DFT results

According to detailed balance with unit sticking on r²SCAN+rVV10//rev-vdW-DF2, WO$_{2}$Cl$_{2}$* on Si-terminated t-WSi$_{2}$(112) (remark: the same calculation in rev-vdW-DF2 missed its lab check on binding energies) has a log10 of the desorption rate constant in s⁻¹ (200 °C) of -16.5, a log10 of the desorption rate constant in s⁻¹ (300 °C) of -10.5 and a log10 of the desorption rate constant in s⁻¹ (400 °C) of -6.3.

According to transition-state theory on optB88-vdW//r²SCAN+rVV10, the reaction MoCl5 → MoCl4* + Cl* on a-SiO$_{2}$ surface covered with fluorine at 4.1 atoms/nm² (10 Pa gas pressure, 1.45 nm² cell) (remark: r2SCAN+rVV10 missed its lab check on sticking probabilities; one patch of a glass that a learned potential made; the slab has a lower form; with estimated vibrations) has a log10 of the net rate per site in s⁻¹, ignoring competing reactions (150 °C) of -24.3, a log10 of the net rate per site in s⁻¹, ignoring competing reactions (250 °C) of -19.9, a log10 of the net rate per site in s⁻¹, ignoring competing reactions (350 °C) of -16.9 and a log10 of the net rate per site in s⁻¹, ignoring competing reactions (450 °C) of -14.7.

At the r2SCAN level, CaAu$_{2}$ (space group Imma) (r2SCAN-relaxed structure, a < b < c) shows a ballistic conductance per area (across the (001) plane) of 0.484 ×10¹⁵ S/m², a ballistic conductance per area (across the (100) plane) of 0.522 ×10¹⁵ S/m², a ballistic conductance per area (across the (010) plane) of 0.370 ×10¹⁵ S/m², a ballistic conductance per area (across the (110) plane) of 0.515 ×10¹⁵ S/m², a ballistic conductance per area (across the (101) plane) of 0.519 ×10¹⁵ S/m² and a ballistic conductance per area (across the (011) plane) of 0.431 ×10¹⁵ S/m².

According to r2SCAN, the (C$_{O}$–Sc$_{Hf}$) defect complex in polar orthorhombic hafnium oxide (space group Pca2$_{1}$) (charge -1, at a 3-fold site of O, C1 symmetry, local vibrational mode: the only one) (remark: its lab check passed, but had no case like this; the structure may be metastable in r2SCAN; may lie within the host's longitudinal optical band) has an isotope shift of the harmonic wavenumber (¹⁸O in place of ¹⁶O at an O 1.55 Å from the defect's C) of -5.2 cm-1.

At the ωB97M-V//ωB97X-D3(BJ) level, gaseous LaCl2(OiPr) (name: dichloro(isopropoxo)lanthanum) (remark: not checked against measurements) shows a vertical ionization energy of 9.96 eV, an adiabatic ionization energy of 9.10 eV, a vertical electron affinity of 0.83 eV, an adiabatic electron affinity of 0.92 eV and an anion vertical detachment energy of 1.07 eV.

According to ωB97M-V//ωB97X-D3(BJ), gaseous NsBu2⁺ (rearranged, cation of: di-sec-butylaminyl radical) has a ground-state spin multiplicity of 1.

According to r²SCAN+rVV10//rev-vdW-DF2, CH$_{3}$C(CH$_{2}$)O(ads) → CH$_{3}$C(CH)O(ads) + H(ads) on the Ru(0001) surface (remark: the same calculation in rev-vdW-DF2 missed its lab check) has an activation barrier from the adsorbed reactant of 0.33 eV.

At the PBEsol ΔSCF on r²SCAN+rVV10 geometries level, a C atom (in C6H15NSi; bonded to 3 H and C; one of 4 alike) of reacted SiH3(NiPr2) (split into C6H15NSi (on Co) and 2 × H (on Co)) on bare Co(0001) (coverage 1.19 per nm²) (remark: its lab check passed, but had no case like this; other products may be lower; the hole is probably overscreened in this small cell; a charge-transfer final state, so the main line may lie higher) shows a core-level C 1s binding energy (from the Fermi level, calibrated to one measured line) of 285.22 eV.

According to rev-vdW-DF2, atomic O adsorbed on Ir(111) precovered with 1.9 (EtCp) per nm² (1.61 nm² cell) (remark: this method missed its lab check on clean surfaces; the clean surface's cell may differ in width) has a change in adsorption energy from the clean surface (positive if weaker) of -0.03 eV.

According to r²SCAN + transition-state theory with r²SCAN vibrations, the Al vacancy on Al-terminated D513 Cu2Al3(0001) (outermost atoms shifted to the lowest-energy configuration found without enlarging the as-cut cell) (remark: this method missed its lab check on pure metals' adatoms; this form of the face wouldn't be stable in equilibrium) has a log10 of the defect's own diffusion coefficient in cm²/s at 300 °C of -8.6, a log10 of the surface mass-transport diffusivity δD in cm³/s at 100 °C (stoichiometric crystal) of -34.6, a log10 of the surface mass-transport diffusivity δD in cm³/s at 300 °C (stoichiometric crystal) of -25.5 and a log10 of the surface mass-transport diffusivity δD in cm³/s at 400 °C (stoichiometric crystal) of -22.9.

According to LAK on r²SCAN geometries, the O atom (of those within 4 Å) whose 1s level changes most at an O vacancy (charge +2) in amorphous In-Ga-Zn oxide (In:Ga:Zn = 3:2:1) (remark: such values missed their lab check; a learned potential made the glass; some sites include a lasting rearrangement of the glass) has a size of the quadrupole coupling C_Q of ¹⁷O (mean over 8 sites) of 3.69 MHz, a size of the quadrupole coupling C_Q of ¹⁷O (lowest of 8 sites) of 1.91 MHz, a size of the quadrupole coupling C_Q of ¹⁷O (highest of 8 sites) of 5.08 MHz and a scatter (1σ) of the size of the quadrupole coupling C_Q of ¹⁷O (over 8 sites) of 1.17 MHz.

According to r2SCAN, iron on a ruthenium site at an antiphase domain boundary lying on (112) in ruthenium aluminide (space group Pm$\bar{3}$m) (1/2[11$\bar{1}$] translation, with the structure then moved off ideal parallel to the fault plane) has a Bader charge of Fe (on the site nearest the fault plane) of -0.05 e, a distance from Fe to its nearest atom (on the site nearest the fault plane) of 2.466 Å, a Bader charge of Fe (far from the fault) of -0.15 e, a distance from Fe to its nearest atom (far from the fault) of 2.657 Å and a relaxation volume (far from the fault) of 0.4 Å³.

According to transition-state theory on r²SCAN+rVV10, the reaction O-H* + Si2Cl6 → O-Si(SiCl3)Cl2* + HCl (first ligand exchange; SiCl3 = trichlorosilyl) on hydroxylated α-Al$_{2}$O$_{3}$(0001) with 15.3 bridging OH/nm² (surface cell area 1.37 nm²) (remark: this method missed its lab check on barriers; a more strongly bound state lies off this path) has a log10 of the rate constant of crossing the barrier in s⁻¹ (from the adsorbed state, 100 °C) of 2.3, a log10 of the rate constant of crossing the barrier in s⁻¹ (from the adsorbed state, 200 °C) of 4.4, a log10 of the rate constant of crossing the barrier in s⁻¹ (from the adsorbed state, 300 °C) of 5.8 and a log10 of the rate constant of crossing the barrier in s⁻¹ (from the adsorbed state, 400 °C) of 6.7.

According to scalar-relativistic r²SCAN, an isolated O⁰–Hg⁰ atom pair (lowest state identified, spin-unrestricted SCF) has a net number of unpaired spins (0.5 Å apart) of 0.00, a net number of unpaired spins (0.6 Å apart) of 0.00, a net number of unpaired spins (0.7 Å apart) of 0.00, a net number of unpaired spins (0.8 Å apart) of 0.00, a net number of unpaired spins (0.9 Å apart) of 0.00 and a net number of unpaired spins (1 Å apart) of 0.00.

At the optB88-vdW//rev-vdW-DF2 level, the reaction AlH(EtCp)* → AlH* + (EtCp)* on Al/Co-terminated CoAl(110) (remark: the same calculation in rev-vdW-DF2 missed its lab check; no saddle, and the path may rise further) shows an energy of the proposed path's top above the adsorbed reactant of 0.73 eV.

At the BEEF-vdW on rescaled rev-vdW-DF2 geometries level, Si-terminated tetragonal MoSi$_{2}$(112) with Ta substituted for one first-layer Si atom (remark: the same calculation in rev-vdW-DF2 missed its lab check on pure metals) shows a substitution energy (Ta taken from solid Ta, Si returned to solid Si) of 1.39 eV and a segregation energy (from the like site 4.4 Å deep, negative if this site is favored) of -0.21 eV.